Calculated properties

In experiments on Ga2O3 (C2/m), the electron affinity is 4 eV. Within r²SCAN+rVV10, the (11-20) surface of α-Ga2O3 (R-3c) (10.0 Å film) is found to have an electron affinity χ of 5.25 eV.

Within PBEsol, ZnCu5Mg4 (P4/mmm, No. 123) is found to have an electronic DOS in a window of about ±0.2 eV centered on the Fermi energy of 0.273 states/eV per atom.

ZnMo2Ti3 (101) (P4/mmm, No. 123) (12.0-Å-thick slab) was studied in r2SCAN (remark: doubtful: the average over energy may be far from the value at the Fermi level itself, and can even change the other way), where its electronic DOS in a window of about ±0.2 eV centered on the Fermi energy equals 1.023 states/eV per atom.

SnNbS2Se2 (P-3m1, No. 164) was studied in HSE12s, where its electronic DOS in a window of about ±0.4 eV centered on the Fermi energy equals 0.257 states/eV per atom.

Pd substituting for Au in AuCu (Pmma) (1 in 16) was studied in SG4 (remark: doubtful: it includes the strain energy of another functional's geometry), where its substitution energy equals -0.26 eV.

The (010) surface of Nb10C7 (C2/m) (15.5 Å film) was studied in PBEsol, where its work function φ equals 3.46 eV.

Ge2TeSSe2 (P21) was studied in PBEsol+D3(BJ) (remark: doubtful: it includes the strain energy of another functional's geometry), where its ΔE_mix vs. P21/c GeSSe and P21/c GeTeSe equals 12.74 meV/atom.

Within vdW-DF, a sheet of Mo3S5Te (Cm) (2 layers) is found to have a theoretical smallest direct gap of 0.948 eV.

Within LDA, Ni4Si (I4/m, No. 87) is found to have an electronic DOS in a window of about ±0.2 eV centered on the Fermi energy of 1.073 states/eV per atom.

Within r2SCAN, GaMg3 (111) (Pm-3m, No. 221) (12.4-Å-thick slab) is found to have a nearest-neighbor distance averaged over all atoms of 3.011 Å, a slab thickness d between the centres of the outermost atoms of 10.11 Å and a shortest interatomic contact of 2.980 Å.

Within PBEsol, the (11-20) surface of SrAg2Zn (R-3m) (9.1 Å film) is found to have a surface energy per unit area of 0.82 J/m^2.

Within HSE12s, SnCo4Sc5 (110) (P4/mmm, No. 123) (8.7-Å-thick slab) (remark: doubtful) is found to have a magnetic moment of 0.21 μB per atom.